Sb substituting for one Si atom at a depth of 2.5 Å in Ni/Si-terminated NiSi(111), axis convention b < a < c by rev-vdW-DF2 -> Sb height above the topmost atoms of the clean surface -2.31 Å, Δr(Sb) relative to the lattice site 0.17 Å, Sb–Ni nearest-neighbour distance 2.43 Å, Sb–Si nearest-neighbour distance 2.83 Å, AIM atomic charge q_Sb 0.42 e, maximum host-atom displacement Δr_max 0.37 Å
Sb substituting for one Co atom at a depth of 0.2 Å in Al/Co-terminated CoAl(110), Sb moves off-site on relaxation by rev-vdW-DF2 -> Sb height above the topmost atoms of the clean surface 1.49 Å, Δr(Sb) relative to the lattice site 1.73 Å, Sb–Al nearest-neighbour distance 2.80 Å, Sb–Co nearest-neighbour distance 2.83 Å, AIM atomic charge q_Sb -0.61 e, maximum host-atom displacement Δr_max 0.15 Å
Sb in place of one Rh atom 3.7 Å below the Rh(100) surface by rev-vdW-DF2 -> Sb height above the topmost atoms of the clean surface -3.71 Å, Δr(Sb) relative to the lattice site 0.02 Å, Sb–Rh nearest-neighbour distance 2.74 Å, AIM atomic charge q_Sb 0.70 e, maximum host-atom displacement Δr_max 0.09 Å
Pd(111) with one top-layer Pd atom replaced by Sb by rev-vdW-DF2 -> Sb height above the topmost atoms of the clean surface 0.02 Å, Δr(Sb) relative to the lattice site 0.02 Å, Sb–Pd nearest-neighbour distance 2.77 Å, AIM atomic charge q_Sb 0.63 e, maximum host-atom displacement Δr_max 0.04 Å